{"formula": "rhombohedral BaTiO3", "case": "nitrogen substituting for oxygen, doped with 16.7% nitrogen", "xc": "GGA-PBE", "lattice constant a [Å]": 5.772, "lattice constant c [Å]": 7.098, "mean distance from the doped site to its nearest neighbour [Å]": 2.058, "change in volume per atom [%]": 1.044}